DFT results

Q: What does DFT (r2SCAN) give for Mg2Am3Sb3O14 (R-3m)?
A: The absolute value of the spin moment μS at the Am site (SOC included) is 5.25 μB and the total spin magnetic moment with spin-orbit coupling is 17.51 μB per formula unit.

Task: estimate the DFT (r2SCAN) result for hexagonal Pt2NaSe3 (No. 186).
Answer: hole effective mass in the ab plane 1.9 m_0 and hole effective mass along the c axis 8.8 m_0

Task: estimate the DFT (r2SCAN) result for tetragonal Ir3NiCa2Ge4 (No. 115).
Answer: bulk modulus −V(∂P/∂V) 132 GPa

Q: What does r²SCAN+U give for CsTi3F9 (C2/m)?
A: The magnetic moment is 0.31 μB/atom.

Q: What does r²SCAN+rVV10 give for Tl2HgI8 (C2/m)?
A: The convex hull distance ΔE_hull is 87 meV per atom, the cohesive energy Ec is 1.83 eV/atom, the ρ is 5.87 g/cm^3 and the formation energy E_f calculated with spin–orbit coupling (SOC) is -0.279 eV/atom.

Task: estimate the DFT (r2SCAN) result for cubic AlRuCrV (No. 216) (remark: metallic, and in good metals electrons carry most of the heat).
Answer: Pugh ratio (K/G) 1.62, longitudinal acoustic velocity 6.88 km s⁻¹, transverse sound velocity 4.01 km s⁻¹, Debye sound velocity vD 4.44 km s⁻¹, Debye temperature (ΘD) 556 K and glass limit of κ_lat 1.5 W m-1 K-1

Task: estimate the r²SCAN+U result for triclinic FeMg4O5 (No. 2).
Answer: V/N 9.5 A^3/atom

Task: estimate the r²SCAN+rVV10 result for monoclinic SnCdNa2Se2S2 (No. 5).
Answer: electric field gradient Vzz at Cd -12.1 ×10²¹ V/m², asymmetry parameter of the electric field gradient at Cd 0.46, electric field gradient Vzz at Sn 6.90 ×10²¹ V/m², asymmetry parameter of the electric field gradient at Sn 0.38, electric field gradient Vzz at Se 32.9 ×10²¹ V/m² and asymmetry parameter of the electric field gradient at Se 0.43